Compound; Symmetry; Case; Functional; Shortest W–Te separation, defect charge 0 [Å]; Displacement of W from the lattice site in charge state 0 [Å]
BiSbTe3; P2/m; W on the Bi site, atomically ordered alloy; DD-RSH-CAM; 2.80; 0.27